## bare C54-TiSi2(001), tricarbonyl(trimethylenemethane)ruthenium adsorbed on a full inhibitor layer of bis(dimethylamino)dimethylsilane (bound by SiMe2(NMe2)2 → SiC4H12N* + C2H6N*; 1.3 per nm²), 1.57 nm² cell
r²SCAN+rVV10 results
remark: the adsorbed molecule has taken so much charge that it has all but reacted; the slab has a lower form
closest C···Si contact, C of the molecule to Si of the surface: 1.94 Å
height of the precursor Ru atom above the topmost heavy atom of the undisturbed layer: -1.0 Å
adsorbate net charge from Bader analysis: -4.12 e